Simulation summary

DFT-r2SCAN predicts that H interstitial at the C-core 30° basal Shockley partial dislocation in SiC in P6₃mc (4H polytype, Burgers vector 1/3⟨1-100⟩, line along ⟨11-20⟩, glide plane (0001), core structure: glide set, with its core atoms paired along the line, one defect per 12.3 Å of line) has a dNN(H) at the dislocation core, q = 0 of 1.1 angstrom, a net atomic charge of H at the dislocation core from Löwdin population analysis, charge state 0 of 0.17 e, a core-centre distance of the minimum-energy site, charge 0 of 0.5 angstrom and an excess Voronoi volume, in the undecorated dislocation core, of the lowest-energy site for defect charge 0 of 3.3 %.